DFT results

Crystal	Symmetry	System	Method	Remark	Result
BiAs3Se6(010)	P21/m	t_film = 7.7 Å	PBEsol	-	valence band maximum below the vacuum level 5.3 eV
Ni2PdPtFe6(110)	P4mm	t_film = 5.6 Å	HSE06	-	electron work function 4.5 eV
IrMnHf2(110)	P4/mmm	t_film = 9.0 Å	PBEsol	-	near-EF spin polarization -49.08 %; largest atomic spin magnetic moment 2.469 Bohr magnetons
Bi2MgBa2	C2/c	-	HSE06	-	calculated maximum gap around the Fermi energy 1.099 eV; calculated gap between the highest occupied and lowest unoccupied levels 1.099 eV
Ga2PdMn(110)	P4/mmm	t_film = 3.9 Å	PBEsol	-	magnetic moment 0.8 Bohr magnetons per atom
NiSi	Pmmn	Co substituting for Ni, 1 in 16	PBEsol	-	substitution energy -0.3 eV
Ag8Cr(001)	I4/mmm	t_film = 8.1 Å	PBEsol	-	calculated bandgap 0.0 eV
fergusonite lutetium tantalate	C2/c	Fe_Ta center, 1 out of 4	PBEsol	-	total spin magnetic moment of the cell 3 Bohr magnetons; largest atomic spin magnetic moment 2.169 Bohr magnetons
PdSi3P4	I-42m	Ga substituting for Si (site 1 of 2), 1 in 12	PBEsol	-	calculated gap between the highest occupied and lowest unoccupied levels 0.000 eV
MgCaP2Se6	R3	atomically thin sheet, 1L nanosheet	LDA	-	conduction band minimum below the vacuum level 4.3 eV
Hf3RhCo2	Cmmm	(100) surface, 9.0 Å film	PBEsol	-	surface energy per unit area 1.7 J m-2
Co4PdPt3	Cm	-	EAM (force field)	-	compression modulus 232 GPa
full-Heusler SnNi2Hf	Fm-3m	-	optB86b-vdW	doubtful: it includes the strain energy of another functional's geometry	formation energy -0.5 eV per atom
HfSb2	I4/mcm	(101) surface, 9.0 Å film	PET-OMat-S (machine-learned potential)	-	surface energy per unit area 0.6 J m-2
NbTi5HfN7	Imm2	Mo_Ti center (site 5 of 5), x_Mo = 20%	mBEEF	-	D(E) averaged from about 0.4 eV below to about 0.4 eV above EF 0.392 states/eV per atom
ordered Ba0.8Ca0.2Te(11-20)	R-3m	t_film = 4.8 Å	HSE06	-	calculated bandgap 3.1 eV
SnIr2SrSb	P4/nmm	-	MACE-MPA-0 (machine-learned potential)	-	formation energy -0.5 eV per atom
AgPd5P	P4/mmm	-	r2SCAN	-	a-axis lattice constant 3.930 angstrom; cell length c 6.924 angstrom
Al4GaPAs4(010)	Imm2	t_film = 10.0 Å	TASK	-	valence band maximum below the vacuum level 5.7 eV
ScInAl	P-6m2	(11-20) surface, 7.0 Å film	N12-SX	-	calculated bandgap 0.0 eV
AlGa2InP4	P3m1	Tl_In center, 1 out of 4	GAM	-	substitution energy 1.1 eV
Au2BaSi(110)	I41/amd	t_film = 9.4 Å	LAK	doubtful: it includes the strain energy of another functional's geometry	surface energy per unit area 0.4 J m-2
Zr2MoN3	P21/m	-	PBEsol	-	D(E) averaged from about 0.4 eV below to about 0.4 eV above EF 0.389 states/eV per atom; Voigt–Reuss–Hill shear modulus 144.5 GPa; VRH Young's modulus 371.3 GPa; highest Γ-point phonon frequency of the simulation cell 586.2 cm-1; isotropic Poisson ratio (VRH) 0.285; longitudinal acoustic velocity (polycrystalline average) 7.754 km/s
3R beta-CuCNS	-	Se_N center, 1 out of 13	PBEsol	-	total spin magnetic moment of the cell 1 Bohr magnetons; largest atomic spin magnetic moment 0.288 Bohr magnetons